Crystal; Space group; System; Method; Result
CoB; Cmcm; -1.2% uniaxial strain along [100]; GGA-PBE; "longest distance from B to its first shell of neighbours 2.133 Å; mean transverse strain 0.390 %"
In₃BAs₄; Pm, #6; +4.5% uniaxial strain parallel to [010]; GGA-PBE; "longest distance from B to its first shell of neighbours 2.443 Å; mean transverse strain -1.086 %"
NiCoB₂; Amm2, #38; (001) in-plane biaxial strain of +1.5%; GGA-PBEsol; longest distance from B to its first shell of neighbours 2.159 Å
Re₃B; Cmcm, #63; -0.5% uniaxial strain parallel to [100]; GGA-PBEsol; "longest distance from B to its first shell of neighbours 2.234 Å; mean transverse strain 0.169 %"
InSc₄B₂N₇; Cm, #8; (001) in-plane biaxial strain of +1%; GGA-PBE; "longest distance from B to its first shell of neighbours 1.421 Å; strain normal to the (001) plane -0.894 %"
AlB₅P₆; Amm2, #38; under an applied pressure of 1.5 GPa; PBE+D3(BJ); "longest distance from B to its first shell of neighbours 1.937 Å; change in volume -4.413 %"
B₃Sb₂As; Imm2, #44; (001) in-plane biaxial strain of -1.5%; GGA-PBEsol; "longest distance from B to its first shell of neighbours 2.258 Å; strain normal to the (001) plane 0.911 %"
BC₂N; P222₁, #17; -1% uniaxial strain parallel to [001]; GGA-PBEsol; "longest distance from B to its first shell of neighbours 1.579 Å; mean transverse strain 0.146 %"
AlB₃N₄; Pmm2, #25; under an applied pressure of 3 GPa; PBE+D3(BJ); "longest distance from B to its first shell of neighbours 1.576 Å; change in volume -7.501 %"
Al₃B₅N₈; C2, #5; (100) in-plane biaxial strain of +3%; rev-vdW-DF2; "longest distance from B to its first shell of neighbours 1.617 Å; strain normal to the (100) plane -3.231 %"
ReY₃B₇; Cmcm, #63; (001) in-plane biaxial strain of -0.8%; GGA-PBEsol; "longest distance from B to its first shell of neighbours 1.972 Å; strain normal to the (001) plane 0.389 %"
WB4; Immm; +0.75% biaxial strain in the (001) plane; GGA-PBEsol; "longest distance from B to its first shell of neighbours 1.940 Å; strain normal to the (001) plane -0.163 %"